Calculated properties

compound; space group; system; theory; remark; result; measured
orthorhombic AgPdRhTa; No. 47; -; PET-MAD-S 1.6 (machine-learned potential); -; lowest zone-centre optic mode frequency (negative when imaginary) 34.37 cm⁻¹; -
monoclinic TeI3; No. 8; -; r²SCAN; -; computed minimum direct band gap 1.466 eV; -
HfMoSi2C4; P3m1; +1% biaxial strain in the (0001) plane; r²SCAN; -; "lattice parameter a 3.256 Å; cell length c 10.90 Å; crystal density 6.280 g cm⁻³; mean NN distance 1.946 Å; minimum distance from Si to its nearest neighbors 1.840 Å; maximum distance from Si to its first-shell neighbors 1.975 Å"; -
rhombohedral Os4Si3Ge; No. 146; -; r²SCAN; without LO-TO splitting; highest phonon wavenumber at q = 0 (without LO–TO splitting) 471 cm⁻¹; -
HfTiNbZn; P4mm; -; GGA-PBEsol; -; computed bandgap energy 0.00 eV; -
wurtsalt ZnZrN2; P3m1; -; PBEsol on HSE06 bands with spin–orbit coupling; -; "spherically averaged electron mobility μn (300 K) 12.38 cm2/V·s; electron mobility perpendicular to the c axis at 300 K 17.70 cm2/V·s; electron mobility parallel to c at 300 K 1.748 cm2/V·s; p-type carrier mobility at 300 K (orientational average) 109.4 cm2/V·s; hole mobility perpendicular to the c axis at 300 K 137.4 cm2/V·s; c-axis hole mobility at 300 K 53.37 cm2/V·s"; -
rhombohedral BiCsSTe; No. 160; -; HSE; -; lowest zone-centre optic mode frequency (negative when imaginary) 35.19 cm⁻¹; -
trigonal Ti6C; No. 162; at the lattice parameters of Ti6N; PET-OMAD-S (machine-learned potential); without LO-TO splitting; highest phonon wavenumber at q = 0 (without LO–TO splitting) 629 cm⁻¹; -
Au2Te2Se; C2/m; -; r²SCAN; -; lowest zone-centre optic mode frequency (negative when imaginary) -30.85 cm⁻¹; -
cubic Ga2CuPd; No. 225; -; rSCAN; -; "N(E) within ~0.2 eV of EF 0.201 states/eV per atom; average vF 12.37 10⁵ m/s"; -
rhombohedral BiAs3S2Te4; No. 160; at the lattice parameters of BiSb3S2Te4; rVV10; without LO-TO splitting; highest phonon wavenumber at q = 0 (without LO–TO splitting) 199 cm⁻¹; -
Cs2Na2Mg4SbAs3; I4mm; -3.6% biaxial strain in the (001) plane; r²SCAN; -; "E_strained − E_unstrained 15.96 meV atom⁻¹; average in-plane stress (tensile positive) -2.454 GPa"; -
Mn2FeGa; F-43m; -1% biaxial strain in the (001) plane; GGA-PBEsol; doubtful; lowest zone-centre optic mode frequency (negative when imaginary) 198.0 cm⁻¹; -
rhombohedral AuCs3SeS; No. 161; -; HLE16; -; "mean electronic dielectric constant ε∞ 2.894; long-wavelength index of refraction (isotropic average) 1.701; extraordinary minus ordinary refractive index 0.215"; -
Bi2S3; R-3c; -0.8% uniaxial strain along [0001]; r²SCAN; -; "E_strained − E_unstrained 0.154 meV atom⁻¹; axial stress under uniaxial loading (tensile positive) -0.239 GPa"; -
α-NaBH4; F-43m; -; WC; -; atomic volume 8.9 Å³/atom; -
tetragonal NbLaO4; No. 88; (001) plane strained biaxially by -0.8%; GGA-PBEsol; -; low-frequency dielectric constant 18.4; unstrained NbLaO4 (phase not stated): static permittivity 19.3 (ceramic, sintered at 1250 C)
cubic AlIrMnTa; No. 216; +1.5% [111] uniaxial strain, lateral dimensions fixed; MACE-MPA-0 (machine-learned potential); -; lowest zone-centre optic mode frequency (negative when imaginary) 140.6 cm⁻¹; -
monoclinic CaGe3S4; No. 6; (010) plane strained biaxially by +2.4%; rVV10; -; "E_strained − E_unstrained 6.134 meV atom⁻¹; average in-plane stress (tensile positive) 1.712 GPa"; -
orthorhombic SnTiCu2O6; No. 25; -; rSCAN; "not the ground state; doubtful: it includes the strain energy of another functional's geometry"; formation energy -1.70 eV per atom; -
Ge2SnS2Te; P3m1; -; rev-vdW-DF2; -; formation energy -0.35 eV per atom; -
monoclinic Al4Pd3CuZr4; No. 10; -; GGA-PBEsol; -; atomic volume 16.5 Å³/atom; -
orthorhombic Ga2Sb4N3As3; No. 25; -; GGA-PBEsol; -; atomic volume 19.6 Å³/atom; -
orthorhombic AuRhCo2Ba2B4; No. 21; -; GGA-PBEsol; -; "N(E) within ~0.2 eV of EF 0.426 states/eV per atom; G_VRH 55.79 GPa; VRH Young's modulus 140.7 GPa; Poisson's ratio νH in the Hill approximation 0.261; isotropic aggregate VP 4.751 km s⁻¹; polycrystalline transverse sound velocity 2.702 km s⁻¹"; -
ZrPt2S2Te4; P3m1; -; HSE; doubtful: it includes the strain energy of another functional's geometry; formation energy -0.58 eV per atom; -
tetragonal ZrInTe; No. 129; -; HISS; -; N(E) within ~0.2 eV of EF 0.402 states/eV per atom; -
tetragonal AgMgKTe2; No. 119; -; PET-OMat-S (machine-learned potential); -; atomic volume 31.7 Å³/atom; -
rhombohedral Si5GeSn4; No. 160; -; r²SCAN; without LO-TO splitting; highest phonon wavenumber at q = 0 (without LO–TO splitting) 457 cm⁻¹; -
CdSnS2; P4/mmm; -; r²SCAN; -; atomic volume 22.2 Å³/atom; -
orthorhombic Ag5Pd; No. 65; +2.4% biaxial strain parallel to (100), zero out-of-plane strain; PET-MAD-S 1.6 (machine-learned potential); without LO-TO splitting; highest phonon wavenumber at q = 0 (without LO–TO splitting) 145 cm⁻¹; -
tetragonal Ni4Pd3Co; No. 123; -; GGA-PBEsol; -; "elastic stiffness constant C13 182.8 GPa; elastic stiffness constant C33 274.0 GPa; elastic stiffness constant C44 123.7 GPa; largest local spin magnetic moment μ_spin 1.836 μ_B; Poisson's ratio νH in the Hill approximation 0.320; isotropic aggregate VP 5.633 km s⁻¹"; -
tetragonal Au2BaBP; No. 107; -; HSE; -; N(E) within ~0.2 eV of EF 0.274 states/eV per atom; -